Calculated properties

## P42/mnm phase of SnO2 containing 1.1×10²¹ tantalum atoms per cm³ in place of 4.17% of its tin atoms, neutral dopants in a periodic supercell, undoped r2SCAN lattice parameters, without SOC
HSE06 on r2SCAN geometries results
remark: not checked against measurements; the Fermi level is uncertain
Fermi energy E_F above the conduction-band minimum (CBM): 1.303 eV

## Cu (111), bare, reaction CoCp2 → Co(C5H5)* + C5H5* (CoCp2 = bis(cyclopentadienyl)cobalt) at a full inhibitor layer of aniline (bound by aniline → C6H6N* + ½ H2; 5.4 per nm²), 1.48 nm² supercell, gas pressure 10 Pa
transition-state theory on rev-vdW-DF2//r2SCAN+rVV10 results
remark: not checked against measurements; a surface atom is drawn up, over an unknown barrier; from a constrained structure, not a true saddle; with estimated vibrations
log10[k(250 °C)/s⁻¹] for the adsorbed precursor state reacting: -25.4

## SiGe (F-43m) with Bi on 1.56% of the Ge sites (3.7×10²⁰ cm⁻³), ordered alloy, periodic array of neutral dopants, at the undoped r2SCAN lattice, no spin-orbit coupling
TASK on r2SCAN geometries results
remark: not checked against measurements
Fermi level relative to the conduction band minimum of the undoped host at the same electron concentration with a jellium background: 0.148 eV

## bare Si(100) p(2×2) surface with tilted dimers, S atom (in C2H5S; bonded to C, and to Si of the surface) of reacted EtSH (split into C2H5S (on Si) and H (on Si)), adsorbate coverage of 0.85 per nm²
r2SCAN ΔSCF on r2SCAN+rVV10 geometries results
remark: its lab check passed, but had no case like this; other products may be lower
S 2p3/2 XPS binding energy referred to the vacuum level of the surface before adsorption and calibrated to a single measured peak: 167.19 eV

## amorphous InGaZnO4 (cooled at 270 K/ps), O atom (bonded to 3 Ga and 1 Zn; 3.04 Å from the defect) at an O vacancy holding one H (charge -1; as H on metal; the missing O was bonded to 1 In and 3 Zn; nearest metals In at 1.6 Å, In at 1.8 Å, Zn at 2.0 Å, Zn at 3.6 Å and In at 3.9 Å)
HSE06 on r2SCAN geometries results
remark: such values missed their lab check; a learned potential made the glass; metals trap two of the electrons, and in HSE06 such forms are almost never as stable as charge +1; includes a lasting rearrangement of the glass
¹⁷O NMR quadrupolar coupling parameter C_Q: -3.48 MHz

## interstitial boron at the coincidence-lattice interface between Si-terminated CoSi2(111) and Si-terminated 3C-SiC(111), interfacial solute density of one atom per 1.10 nm², 9:13 surface cells in coincidence at 13.9°, SiC side strained by 1.5% and 1.5%
RPBE results
remark: the same calculation in r2SCAN missed its lab check; an idealized interface, with no sites tried inside the SiC
change in ideal work of separation per segregant atom, Rice-Wang thermodynamic model, segregant on the CoSi2 fracture surface (negative if embrittling): 0.95 eV

## GaP, W_Ga center, defect density 1e20 cm-3, +1 charge state, 2 unpaired spins, electron-phonon scattering not included
HSE06 (partly with r2SCAN force constants) + T-matrix and Boltzmann transport results
remark: the same calculation in r2SCAN missed its lab check on dopants that give free carriers; the defect's scattering is probably a little low; leaves out scattering by the defect's spin or reorientation; from a small supercell, whose images affect the defect strongly
phonon thermal conductivity at 200 K: 52.4 W/(m·K)
phonon thermal conductivity at 400 K: 29.9 W/(m·K)
phonon thermal conductivity at 600 K: 21.8 W/(m·K)

## CHNC* dissociation into CH* and CN* on Rh(111)
non-spin-polarized r2SCAN+rVV10//rev-vdW-DF2 in VASP results
remark: the same calculation in rev-vdW-DF2 missed its lab check; these minima needn't be the lowest
E_TS − E_min, with min the local minimum just before the transition state: 0.583 eV
reverse barrier from the local minimum just after the transition state: 1.375 eV

## the gas-phase ligand exchange MoF6 + TiCl4 → MoClF5 + TiCl3F
transition-state theory with Eckart tunneling on PBE0-D3(BJ)//ωB97X-D3(BJ) (ωB97X-V for some structures) results
remark: not checked against measurements
log10 k at 100 °C (high-pressure limit, k in cm³ molecule⁻¹ s⁻¹): -21.9
log10 k at 200 °C (high-pressure limit, k in cm³ molecule⁻¹ s⁻¹): -20.4
log10 k at 300 °C (high-pressure limit, k in cm³ molecule⁻¹ s⁻¹): -19.4
log10 k at 400 °C (high-pressure limit, k in cm³ molecule⁻¹ s⁻¹): -18.6

## amorphous In-Ga-Zn oxide (In:Ga:Zn = 1:3:6), O atom (neighbours Ga at 1.83 Å (which has 4 O), Zn at 1.96 Å (5 O), In at 2.07 Å (6 O); 2.33 Å from the defect) at an O vacancy (charge +1; the missing O was bonded to 2 Ga and 1 Zn; nearest metals Ga at 1.5 Å, Ga at 1.6 Å, Zn at 3.0 Å, Zn at 3.1 Å and Zn at 3.5 Å)
DFT-r2SCAN results
remark: a learned potential made the glass; this form is never the stable one in HSE06
s-projected atomic spin population (PAW sphere): 0.006 electrons
p-orbital spin population in the atom's PAW sphere: 0.051 electrons

## Sr2Nb5O9 (space group P4/mmm, tetragonal), at the r2SCAN equilibrium geometry
PBEsol + Boltzmann transport with a constant mean free path results
remark: not checked against measurements
orbital MR (B ⊥ I, Bλ = 100 T nm, three-axis average): 1.1 %
orbital MR (B ⊥ I, Bλ = 1000 T nm, three-axis average): 49 %
ordinary (orbital) longitudinal magnetoresistance averaged over three axes at a field–mean-free-path product of 100 T nm: 0.21 %
ordinary (orbital) longitudinal magnetoresistance averaged over three axes at a field–mean-free-path product of 1000 T nm: 2.0 %

## second intermediate in the aqueous cleavage of the Si-F bond of Si(OH)F2-F by acid hydrolysis with H3O⁺, 3 further explicit waters, etchant at 1 mol/L, associative path; at this point: adduct
B3LYP-D4/C-PCM results
Si(central)–F(leaving) bond length: 1.692 Å